Simulation summary

## Zr3Al (space group Pm-3n), (100) surface
r2SCAN meta-GGA results
γ_surf: 1.75 J/m²

## SrHf8C2N8 (space group #13)
r2SCAN meta-GGA results
mass density: 10.73 g cm⁻³
energy above the convex hull of competing phases: 1 meV/atom
cohesive energy per atom: 7.35 eV per atom
electronic density of states at the Fermi level N(E_F): 0.09 per eV per atom

## NaAgAl2O4 (space group #7)
HSE06 hybrid DFT results
net spin moment: 0.00 Bohr magnetons per atom

## Li4Zn2GaSbS8 (space group P1)
HSE06 hybrid DFT results
calculated min. direct gap: 2.56 eV

## chalcopyrite AgAlS2 (space group I-42d)
r2SCAN meta-GGA results
net spin moment: 0.00 Bohr magnetons per atom

## Ba2NdFe3O9 (space group P-3c1)
r²SCAN+U results
remark: 4f moments left out
largest site-resolved magnetic moment: 3.76 μB
magnetization: 0.00 T
energy of the lowest non-ferromagnetic order relative to the ferromagnetic state: -13.9 meV per magnetic atom

## Ti18Ta2O41 (space group #5)
r²SCAN+U results
remark: the crystal is unstable
decomposition energy per O2 released: 2.46 eV per molecule

## Sc2Mg7Sn (space group P4/mmm)
r2SCAN meta-GGA results
remark: the magnetic order is undecided
largest site-resolved magnetic moment: 0.60 μB
magnetization: 0.00 T
spin polarization ratio at the Fermi energy (absolute value): 0.00 %
energy of the lowest non-ferromagnetic order relative to the ferromagnetic state: -1 meV per magnetic atom

## TlSr2ScV2O10 (space group P-1)
B3LYP results
calculated band-gap energy: 4.82 eV

## CaCoAlO4 (space group Pnma)
r2SCAN meta-GGA results
mass density: 4.80 g cm⁻³
energy above the convex hull of competing phases: 43 meV/atom
cohesive energy per atom: 5.70 eV per atom

## Ba3GaO (space group #221)
r2SCAN meta-GGA results
bulk modulus B: 36 GPa

## Ga4As2O9 (space group #55)
G0W0 with spin-orbit coupling results
calculated band-gap energy: 5.86 eV

## Pb2Bi2Cu2O4TeSe (space group #129)
r²SCAN+rVV10 results
average volume per atom: 18.7 A^3/atom

## Hg4Ge23 (space group Pm-3n), (210) surface
r2SCAN meta-GGA results
remark: may be polar
γ_surf: 0.92 J/m²

## YSb(BF4)2F6 (space group #20)
r2SCAN meta-GGA results
average volume per atom: 16.9 A^3/atom

## Fe3Al2Si4 (space group Cmcm), (023) surface, no spin
r2SCAN meta-GGA results
work function φ: 4.48 eV